DFT results

Mn4NiIr3 [I4/mmm] by HSE06 hybrid DFT (remark: doubtful: it includes the strain energy of another functional's geometry) -> ΔHf -0.34 eV per atom
Nb2MoSiGe5 [C2] by DFT-LDA (remark: doubtful: it includes the strain energy of another functional's geometry) -> ΔHf -0.38 eV per atom